Calculated properties

compound  symmetry  system  theory  remark  result  observed
strontium metasilicate  #160  same cell size and shape as SrCO₃  HSE06+BSE  -  electron–hole binding energy of the lowest direct excitonic state 0.632 eV; real part of the complex refractive index at 589 nm with excitonic effects 1.866  unstrained SrSiO3 (monoclinic): refractive index = 1.599 (at 589 nm, smaller of two listed indices)
BI3  P63/m  -  PET-OMat-S+D3(BJ) (machine-learned potential)  without LO-TO splitting  highest optical phonon frequency at Γ 676 cm⁻¹  -
TiSn₃S₃Se₅  #156  uniaxial [11̄00] strain of +1.6%  rVV10  -  energy difference ΔE with respect to the unstrained lattice 1.348 meV/atom; uniaxial stress (tension positive) 1.316 GPa  -
Cd5S3Se2  I-4m2  +2% uniaxial strain along [001]  Stillinger-Weber (force field)  without LO-TO splitting  highest optical phonon frequency at Γ 371 cm⁻¹  -